DD-RSH-CAM predicts that a lithium-for-zinc substitution (Li(Zn)) in zinc indium gallium oxide ZnInGaO₄ (#160) has a FWHM at room temperature of the luminescence from electron capture by a centre of charge 0 of 0.74 eV.

r2SCAN with HSE06 band edges predicts that F on Se's site in wurtzite ZnSe (P63mc) has a FWHM at room temperature of the luminescence from hole capture by a centre of charge -1 of 0.44 eV.

r2SCAN with HSE06 band edges predicts that Ti on Ag's site in Ag2Ti4O9 (C2/m) (site 4i at 0.02 0 0.38) (remark: further charges may be stable) has a FWHM at room temperature of the luminescence from hole capture by a centre of charge +2 of 0.60 eV.

r2SCAN with HSE06 band edges gives an iron-for-indium substitution (Fe(In)) in tetragonal In₂S₃ (16h site at (0, 0.02, 0.67)) a FWHM at room temperature of the luminescence from electron capture by a centre of charge +1 of 0.40 eV.

r2SCAN with HSE06 band edges gives Be vacancy in HgBeSe2 (Pna21) a FWHM at room temperature of the luminescence from electron capture by a centre of charge -1 of 0.38 eV.

r2SCAN+rVV10 with HSE06 band edges gives a selenium-for-bromine substitution (Se(Br)) in PrOBr (#129) a FWHM at room temperature of the luminescence from electron capture by a centre of charge 0 of 0.49 eV.

r2SCAN with HSE06 band edges gives a vacant nitrogen site (Va(N)) in gallium aluminum nitride GaAl₃N₄ (#8) (crystallographic site 2a located at 0.44, 0, 0.76) a FWHM at room temperature of the luminescence from hole capture by a centre of charge 0 of 0.56 eV.

r2SCAN with HSE06 band edges predicts that a gallium-on-nitrogen antisite defect (Ga(N)) in beta-GaN (remark: further charges may be stable) has a FWHM at room temperature of the luminescence from electron capture by a centre of charge +2 of 0.40 eV.

DD-RSH-CAM gives an aluminum-for-silicon substitution (Al(Si)) in 8H-SiC (2b site (1/3, 2/3, 0.75)) (remark: further charges may be stable) a FWHM at room temperature of the luminescence from electron capture by a centre of charge 0 of 0.43 eV.

r2SCAN with HSE06 band edges gives a vacant strontium site (Va(Sr)) in strontium yttrium oxide SrY₂O₄ (#63) (remark: further charges may be stable) a FWHM at room temperature of the luminescence from electron capture by a centre of charge -1 of 0.65 eV.

r2SCAN with HSE06 band edges gives a vacant oxygen site (Va(O)) in KZn₂(BO₃)Cl₂ (#155) (remark: further charges may be stable) a FWHM at room temperature of the luminescence from electron capture by a centre of charge +2 of 0.74 eV.

r2SCAN+rVV10 with HSE06 band edges predicts that a vacant cadmium site (Va(Cd)) in magnesium cadmium zinc selenide Mg₂CdZnSe₄ (#121) has a FWHM at room temperature of the luminescence from electron capture by a centre of charge -1 of 0.39 eV.

r2SCAN with HSE06 band edges gives Gd on Bi's site in Bi2Mg4O9 (P-3c1) (remark: further charges may be stable) a FWHM at room temperature of the luminescence from hole capture by a centre of charge -1 of 0.38 eV.

r2SCAN+rVV10 with HSE06 band edges gives interstitial H in K4GeSe4 (P-43n) a FWHM at room temperature of the luminescence from hole capture by a centre of charge 0 of 0.54 eV.

r2SCAN with HSE06 band edges gives interstitial H in YCo3O6 (C2/m) a FWHM at room temperature of the luminescence from hole capture by a centre of charge 0 of 0.50 eV.

r2SCAN with HSE06 band edges predicts that a chlorine-for-oxygen substitution (Cl(O)) in strontium tungsten oxide Sr₃W₂O₉ (#15) (on the 8f position with (x, y, z) = (0.16, 0.01, 0.41)) (remark: further charges may be stable) has a FWHM at room temperature of the luminescence from hole capture by a centre of charge 0 of 0.66 eV.

r2SCAN with HSE06 band edges predicts that a vacant rubidium site (Va(Rb)) in rubidium dysprosium oxide RbDyO₂ (#166) (remark: further charges may be stable) has a FWHM at room temperature of the luminescence from electron capture by a centre of charge 0 of 0.57 eV.

r2SCAN with HSE06 band edges predicts that N on O's site in Ca4Al2Si2O11 (C2) (site 4c at 0.02 0.79 0.75) has a FWHM at room temperature of the luminescence from electron capture by a centre of charge 0 of 0.82 eV.

r2SCAN with HSE06 band edges gives a neodymium-for-strontium substitution (Nd(Sr)) in strontium tungsten oxide Sr₃WO₆ (#148) (remark: further charges may be stable) a FWHM at room temperature of the luminescence from hole capture by a centre of charge 0 of 0.67 eV.

r2SCAN with HSE06 band edges predicts that Ti on Nb's site in LuNbO4 (P2/c) has a FWHM at room temperature of the luminescence from electron capture by a centre of charge 0 of 0.66 eV.

r2SCAN with HSE06 band edges predicts that a nitrogen-for-oxygen substitution (N(O)) in Ta₂O₃(TeO₃)₂ (#14) (at (0.28, 0.07, 0.91) on a 4e lattice site) has a FWHM at room temperature of the luminescence from electron capture by a centre of charge 0 of 0.72 eV.

r2SCAN with HSE06 band edges gives a vacant calcium site (Va(Ca)) in calcium vanadium nitride Ca₃VN₃ (#63) (Wyck. 4c, x/a = 0, y/b = 0.11, z/c = 0.25) (remark: further charges may be stable) a FWHM at room temperature of the luminescence from electron capture by a centre of charge -1 of 0.29 eV.

r2SCAN+rVV10 with HSE06 band edges gives an indium interstitial (Inᵢ) in In₃AsSe₆ (#2) (remark: further charges may be stable) a FWHM at room temperature of the luminescence from hole capture by a centre of charge +2 of 0.33 eV.

r2SCAN+rVV10 with HSE06 band edges gives a copper interstitial defect (Cuᵢ) in SI₂O₆ (#15) (remark: further charges may be stable) a FWHM at room temperature of the luminescence from hole capture by a centre of charge +1 of 0.49 eV.